Simulation summary

PBEsol gives RuNbO4 (space group Cmmm) a mean atomic volume of 11.0 Å³ per atom. SevenNet-0 (machine-learned potential) gives rhombohedral ScLa3O6 (space group No. 146) a mean atomic volume of 16.1 Å³ per atom. LDA predicts that monoclinic MoSeTe (space group No. 12) has a mean atomic volume of 22.4 Å³ per atom. PBE+D3(BJ) predicts that SnGeSb4Se8 (space group Cm) has a mean atomic volume of 25.9 Å³ per atom.